PET-OMat-S (machine-learned potential) predicts that a neutral Fe vacancy in Ca3FeN3 in P63/m (28-atom cell, from the pure elements) has a defect formation energy of 2.98 eV.
DFT-LDA predicts that NaZn2GaO4 in I-42m has a hole eff. mass (directional harmonic avg.) of 0.695 mₑ.
r2SCAN meta-GGA gives TiPd7 in Fm-3m a cell length a of 7.817 Å.
r2SCAN+rVV10 gives the (100) surface plane of BaCaPt in P4/nmm (film 9.4 angstroms in thickness) an E_surf of 0.54 J m-2.